Simulation summary

[r²SCAN+rVV10] C10H18CoN2O8 in P21/c: on-site magnetic moment m_Co = 2.59 μB